crystal; symmetry; system; functional; mean-field Néel temperature by the force theorem [K]
Ga4 Mn1; Im-3m; transition: Néel; PBE force theorem, mean field; 531
Ir1 Mn1 O6 Sr1; P312; transition: Néel; PBE force theorem, mean field; 603
Cr1 F6 K1 Pd1; R-3m; transition: Néel; PBE force theorem, mean field; 747
CaMnIrO6; P312; transition: Néel; PBE force theorem, mean field; 537
K2MnCl5; P4/mmm; transition: Néel; PBE force theorem, mean field; 461
CoMnSi2N4; P21; transition: Néel; PBE force theorem, mean field; 903
Fe1 Si1 Ta1; Pnma; transition: Néel; PBE force theorem, mean field; 475
Mn1 O1; Cmc2_1; transition: Néel; PBE force theorem, mean field; 883
Al1 B1 Co1 O4; I-4; transition: Néel; PBE force theorem, mean field; 36
MnAl2O4 spinel; -; transition: Néel; PBE force theorem, mean field; 191
CoGeO3; R-3; transition: Néel; PBE force theorem, mean field; 303